With r²SCAN, we obtain for BeVO2(AsO4) in P1, triclinic a ΔEf of -2.1 eV per atom.
Calculations on CrFeNi2 in P4/mmm, tetragonal with r²SCAN yield a ΔEf of 0.0 eV per atom.
With r²SCAN, we obtain for hexagonal Lu(OH)3 a ΔEf of -2.1 eV per atom.
With PBE, we obtain for MnAlSi in P4/nmm, tetragonal a ΔEf of -0.4 eV per atom.
Calculations on TaOs2Zn in Fm-3m, cubic with PBE yield a ΔEf of -0.1 eV per atom.
With r²SCAN+U, we obtain for LiMn2CrO6 in R3, rhombohedral a ΔEf of -2.1 eV per atom.
Calculations on Rb2NaOsO6 in Imm2 with r²SCAN yield a ΔEf of -1.4 eV per atom.
With r²SCAN+U, we obtain for CrVOF3 in P1, triclinic a ΔEf of -2.7 eV per atom.
Calculations on Th2V2Fe15 in R-3m, rhombohedral with r²SCAN yield a ΔEf of 0.0 eV per atom.
Calculations on Pb2O3 in Pmn21, orthorhombic with r²SCAN+rVV10 yield a ΔEf of -1.1 eV per atom. Measurements on Pb2O3 (P21/c) find a formation enthalpy of -491.7 kJ/mol (298 K).
Calculations on LuRhPb in P-62m, hexagonal (no spin) with r²SCAN yield a ΔEf of -0.7 eV per atom.
Calculations on PaNbN2 in R-3m, rhombohedral with r²SCAN yield a ΔEf of -1.5 eV per atom.
Calculations on Gd5Si2Sb2 in Cmce, orthorhombic with PBE yield a ΔEf of -0.9 eV per atom.
Calculations on K3In7Cl10 in P1, triclinic with PBEsol yield a ΔEf of -1.1 eV per atom.
Calculations on K3YCl6 in Fm-3m, cubic with r²SCAN+rVV10 yield a ΔEf of -2.4 eV per atom.
With r²SCANh, we obtain for Ra2SiS4 in C2/m, monoclinic a ΔEf of -1.8 eV per atom.
With r²SCAN+rVV10, we obtain for FeGa2S4 in I-42m, tetragonal a ΔEf of -0.8 eV per atom.
With r²SCAN, we obtain for Na2ZrGe2O7 in C2/c, monoclinic a ΔEf of -2.4 eV per atom.
Calculations on TlPd2S3 in P-3m1, trigonal with PBE yield a ΔEf of -0.4 eV per atom.
Calculations on UPd4Au in F-43m, cubic with PBE yield a ΔEf of -0.4 eV per atom.
With PBE, we obtain for Ag2Be3S4 in P-4m2 a ΔEf of -0.6 eV per atom.
With r²SCAN, we obtain for Ca2Mn3Sb2O12 in P312, trigonal a ΔEf of -2.2 eV per atom.
With r²SCAN+rVV10, we obtain for Cs4CdBi2 in P42/mnm a ΔEf of -0.4 eV per atom.
With r²SCAN, we obtain for KCr3S5 in C2/m, monoclinic a ΔEf of -1.2 eV per atom.
With r²SCAN, we obtain for Li2FeAgAs2 in P-4m2, tetragonal a ΔEf of -0.4 eV per atom.
With HSEsol, we obtain for KPdAs3 in Cmcm, orthorhombic a ΔEf of -0.3 eV per atom.
With HSE06, we obtain for Rb2Pt in Fm-3m, cubic a ΔEf of 0.0 eV per atom.
Calculations on Ta2Co3Si4 in Cmce, orthorhombic with r²SCAN yield a ΔEf of -0.5 eV per atom.
With r²SCAN+U, we obtain for Cd2CoWO6 in P21/c a ΔEf of -1.7 eV per atom.
Calculations on Cs2InGaBr6 in Fm-3m, cubic with rev-vdW-DF2 yield a ΔEf of -1.2 eV per atom.
Calculations on UNSe in P4/nmm, tetragonal with r²SCAN+rVV10 yield a ΔEf of -1.7 eV per atom.
With HSE06, we obtain for LiFe(O2)2 in P42/n, tetragonal a ΔEf of -0.8 eV per atom.